First-principles data

crystal & method & remark & result \\
\hline
single Co adatom at an A step (with a square microfacet) of Os(0001) & RPBE & the same calculation in r2SCAN+rVV10 missed its lab check on barriers & terrace migration energy for hopping, upper terrace 0.337 eV; diffusion barrier for hopping along the lower step edge 0.982 eV; downhill hopping barrier across the step, from the upper edge 0.492 eV; E$_{ES}$ (hopping), descent saddle relative to terrace saddle 0.062 eV \\
single Nb atom adsorbed at a close-packed step of Ir(100) & RPBE & the same calculation in r2SCAN+rVV10 missed its lab check on barriers & terrace migration energy for hopping, upper terrace 1.179 eV; diffusion barrier for hopping along the lower step edge 0.918 eV; downhill hopping barrier across the step, from the upper edge 1.793 eV; E$_{ES}$ (hopping), descent saddle relative to terrace saddle 0.830 eV; step-descent barrier by exchange, from the upper step edge 1.149 eV; ES barrier for descent by exchange, E$_{saddle}$(step) − E$_{saddle}$(terrace) 0.186 eV \\
one Ta adatom at the triangular-microfaceted B step of the Mg(0001) surface & DFT (PBEsol) & the same calculation in r2SCAN+rVV10 missed its lab check on barriers & terrace migration energy for hopping, upper terrace 0.140 eV \\
single Au adatom at an A step (with a square microfacet) of Pt(111) & RPBE & the same calculation in r2SCAN+rVV10 missed its lab check on barriers & terrace migration energy for hopping, upper terrace 0.144 eV; diffusion barrier for hopping along the lower step edge 0.434 eV; downhill hopping barrier across the step, from the upper edge 0.139 eV; E$_{ES}$ (hopping), descent saddle relative to terrace saddle -0.238 eV; step-descent barrier by exchange, from the upper step edge 0.639 eV; ES barrier for descent by exchange, E$_{saddle}$(step) − E$_{saddle}$(terrace) 0.262 eV \\